SbSO in I4/mmm (-2% uniaxial strain along [110]) was studied in r2SCAN+D3(BJ)-ATM+SOC, where its density of states within about 0.2 eV of the Fermi energy equals 0.054 states/eV per atom, its E_strain equals 4.610 meV/atom and its uniaxial stress (tension positive) equals -4.287 GPa.
CaCuAgSi2 in I-4m2 was studied in N12, where its atomic volume equals 17 Å3/atom.
Within PET-OMAD-S+D3(BJ) (machine-learned potential), ordered AlP0.8As0.2 in I-4m2 is found to have an elastic constant C44 of 54.20 GPa, a Voigt-Reuss-Hill Poisson ratio ν_VRH of 0.291, a Vickers hardness (empirical model) of 6.174 GPa, an isotropic aggregate VP of 7.143 km s⁻¹, an aggregate shear-wave velocity VS of 3.879 km s⁻¹ and an elastic Debye temperature θD of 471.6 K.
Cu2 Ga3 Sr1 in P6/mmm was studied in PET-OMat-S (machine-learned potential), where its atomic volume equals 18 Å3/atom.
Within r2SCAN meta-GGA, Cr1 Nb5 in Cmmm (under 20 GPa) is found to have an atomic volume of 15 Å3/atom.
Within DFT-LDA, At4 Cd4 Cl3 F1 in I-42m is found to have an atomic volume of 27 Å3/atom.
Al1 Pt2 Si2 in C2/m was studied in SOGGA11, where its density of states within about 0.2 eV of the Fermi energy equals 0.248 states/eV per atom.
Within rSCAN, Ca2SnSe2S in Imm2 (+2.25% biaxial strain in the (001) plane) is found to have a theoretical minimum direct band gap of 1.625 eV.